Computed values

We ran PET-OMAD-S (machine-learned potential) on hcp Cd (at 1.5 gigapascals) (remark: without LO-TO splitting) and found that its highest zone-center phonon frequency is 115 cm⁻¹.